formula; symmetry; functional; result
tetragonal BiSnHf; P4/nmm; r2SCAN+rVV10; ⟨ε_2^inter⟩ (800–2500 nm) 20
hexagonal In6Ag3Sr2; P-62m; DFT (r2SCAN); "EFG V_zz (Sr) -0.38 ×10²¹ V/m²; asymmetry parameter η of the Sr EFG tensor 0.00; magnitude of e²qQ/h at the Sr site 2.83 MHz; highest pure quadrupole resonance frequency of strontium 0.471 MHz; EFG V_zz (Ag) -3.51 ×10²¹ V/m²; asymmetry parameter η of the Ag EFG tensor 0.66"
Nb2CoRh5; Amm2; DFT (r2SCAN); "elastic stiffness C11 466 GPa; elastic stiffness C12 145 GPa; elastic stiffness C13 173 GPa; elastic stiffness C22 445 GPa; elastic stiffness C23 160 GPa; elastic stiffness C33 431 GPa"
cubic AlZn2Mg3; Fd-3m; DFT (r2SCAN); "nearest-neighbour Zn–Al distance 2.62 Å; nearest-neighbour Mg–Zn distance 2.83 Å"
tetragonal Al2Pt2Co2MnTi; P-4m2; DFT (r2SCAN); "avg. Bader charge (Ti) 1.52 e; avg. Bader charge (Mn) 0.79 e; avg. Bader charge (Co) -0.51 e; avg. Bader charge (Pt) -2.57 e; avg. Bader charge (Al) 1.92 e"
TaMnRuGa; F-43m; DFT (r2SCAN); E_form -0.33 eV/atom
triclinic MoTbO4Br; P-1; DFT (r2SCAN); mean atomic volume 17.7 Å³/atom
cubic Cu3Bi4BaO12; Im-3; r2SCAN+U; density of states at the Fermi energy 0.12 per eV per atom
MgHf2Cu2; P4/mbm; DFT (r2SCAN); "density of states at the Fermi level with spin-orbit coupling 0.70 per eV per atom; E_coh (SOC) 4.42 eV/atom"
rhombohedral Ga2Au4Cu; R-3m; DFT (r2SCAN); "avg. Bader vol. (Cu) 11.1 Å^3; avg. Bader vol. (Au) 20.8 Å^3; avg. Bader vol. (Ga) 11.9 Å^3"
orthorhombic TiHf2MgN4; Imma; hybrid DFT (HSE06); calculated bandgap energy 0.00 eV
tetragonal Ga4Eu; I4/mmm; DFT (r2SCAN); "ħω_p 4.25 eV; Fermi-surface rms average of v_F 7.04 ×10⁵ m/s; ρλ 21.4 ×10⁻¹⁶ Ω m²; lowest plasma frequency ω_p 2.92 eV; Drude plasma energy (maximum over directions) 4.78 eV; product of resistivity and electron mean free path along the most favourable axis 17.9 ×10⁻¹⁶ Ω m²"